Calculated properties

Formula; Space group; System; Functional; Remark; Result
LiIn5; P4/mmm; -; PET-OMat-S (machine-learned potential); -; volume 25.0 Å³/atom
Al2 As3 In2 Sb1; Cm; -; HSE; -; calculated smallest direct gap 1.079 eV
Ga3Al2P3Sb2; Imm2; -3% biaxial strain in the (001) plane, other dimensions held; r²SCAN; -; lowest optical phonon at the zone centre (negative if imaginary) 46.70 cm⁻¹
Cu1 I1 O6 Sr1; P312; -0.75% [1-100] uniaxial strain; HISS; -; net magnetic moment 0.22 μB/atom
manganese tantalate (MnTa2O6); C2/m; -; GGA-PBEsol; without LO-TO splitting; highest zone-center phonon frequency 822 cm-1
Mg2Sn4S5Se; Pmm2; -; r2SCAN+SOC; doubtful: the gap is so narrow that the bands may be crossed or inverted; calculated band gap 0.05 eV
In1 O2 Sb1; R-3m; -; HSE; -; volume 15.8 Å³/atom
S1 Se1 Si1; C2/m; under 1 GPa pressure; LDA; -; calculated band gap 1.98 eV
Cu1 Mg1 Pd1 Sc1; F-43m; -; GGA-PBEsol; -; volume 16.2 Å³/atom
HgInPTe; R3m; -; r²SCAN; without LO-TO splitting; highest zone-center phonon frequency 292 cm-1
Al1 Ca1 Zn2; R-3m; -; PET-OMAD-S (machine-learned potential); -; volume 20.2 Å³/atom
Zr3W; Pm-3n; -; BLYP; -; volume 21.5 Å³/atom
MgHg2ZnSe4; R3m; +2.4% uniaxial strain along [0001]; HSE; -; calculated smallest direct gap 0.866 eV
Ag1 Co2 Ti3; P4/mmm; -; PBEsol+DMFT; -; "largest lasting moment of a d shell in the paramagnet 0.459 μB; largest instantaneous moment of a d shell 1.683 μB; mass enhancement of the quasiparticles 1.554"
LaPbSbO6; P312; -; GGA-PBEsol; doubtful; hole mass (harmonic mean over directions) 2.192 m_e
C2 Rh1 Y1; Amm2; -2% [010] uniaxial strain; r2SCAN+D3(BJ)-ATM+SOC; -; "density of states within about 0.2 eV of the Fermi level 0.176 states/eV per atom; energy relative to the unstrained cell 3.694 meV/atom; uniaxial stress, positive in tension -4.460 GPa"